Computed values

diamond (carbon), substitutional Ge atom complexed with a C self-interstitial (Ge_C–C_i), charge +1, spin 1/2, about C1 symmetry, nucleus: C with 3 C at 1.39 to 1.50 Å and 1 Ge at 1.82 Å, 2.13 Å from the atom with the most spin | r2SCAN on HSE06 geometries (remark: in a test radical the isotropic part was over 25% off the all-electron value) | isotropic HFCC for ¹³C 75.6 MHz | anisotropic ¹³C HFC A_aniso (A∥ = A_iso + 2A_aniso) 9.54 MHz
4H-SiC [P63mc], S on Si's site, 4H polytype, charge -1, spin 1/2, on the quasi-cubic site of Si, about Cs symmetry, nucleus: C with 4 Si at 1.88 to 1.92 Å, 3.14 Å from the atom with the most spin | PBEsol on HSE06 geometries | isotropic HFCC for ¹³C 47.6 MHz | anisotropic ¹³C HFC A_aniso (A∥ = A_iso + 2A_aniso) 0.88 MHz | spin density integrated over the atom's Voronoi cell 0.013 electrons